DFT results

free-standing Hf0.5Zr0.5O2 slab (parent phase: polar orthorhombic Pca21, orientation: (010), cation layers: 6), polar axis c, Hf and Zr in alternate planes, with 2 × (O replaced by 2 F) on each face per 27 Å² cell by one-shot HSE06 on r2SCAN+rVV10 orbitals and geometries (remark: not checked against measurements; it may have no barrier to the lower form; only metastable; the k-mesh can miss a band edge) → mean ionization potential (IP) of the top and bottom surfaces 8.44 eV, χ (mean of both faces) 2.75 eV, calculated bandgap energy (counting any surface states) 5.69 eV
substrate-free HfO2 film 7 cation layers thick, cut parallel to the (001) plane of the tetragonal P42/nmc crystal, indexed on a 3.6 × 3.6 × 5.2 Å cell, bare by one-shot HSE06 on r2SCAN+rVV10 orbitals and geometries (remark: this method missed its lab check; the k-mesh can miss a band edge) → ionisation potential from the bulk valence band maximum averaged over the two faces 9.05 eV
a free-standing (110) film of 6 cation layers cut from tetragonal (P42/nmc) ZrO2, indexed on a 3.6 × 3.6 × 5.2 Å cell, with 1 × (O added as a peroxide) on each face per 26 Å² cell by r2SCAN+rVV10 (remark: not checked against measurements; it may have no barrier to the lower form; only metastable; the k-mesh can miss a band edge) → mean ionization potential (IP) of the top and bottom surfaces 7.26 eV, χ (mean of both faces) 3.51 eV, calculated bandgap energy (counting any surface states) 3.75 eV